Calculated properties

When interstitial oxygen near the interface between amorphous Al₂O₃ and the underlying amorphous InGaZn₄O₇ (0.1 Å into the amorphous Al2O3 from interface 1, bonded to 2 O at charge +2, bonded to 2 Al + 3 Zn at charge -2) is calculated with TASK (remark: one site in one model; one charge is only metastable; the glass itself may hold the carrier; not converged with the cell's size; its depth differs with its charge; the same calculation in HSE06 missed its lab check), the transition level above valence band of amorphous InGaZn4O7 (+1/0) is -0.11 eV.
When C_O point defect close to the interface of amorphous HfO₂ on amorphous InGaZn₄O₇ (3.7 Å into the amorphous InGaZn4O7 from interface 1) is calculated with HISS (remark: one site in one model; a metastable level in HSE06; the glass itself may hold the carrier; a nearby site is lower; a lower state of another sort isn't counted; includes a wider rearrangement of the stack; the same calculation in HSE06 missed its lab check), the transition level above valence band of amorphous InGaZn4O7 (+6/+5) is 2.58 eV.